Cs2PbSnI6 (space group P4/mmm) / r2SCAN+rVV10 / principal EFG component V_zz at the Sn site: -0.54 ×10²¹ V/m² / electric field gradient asymmetry η at the tin nucleus: 0.00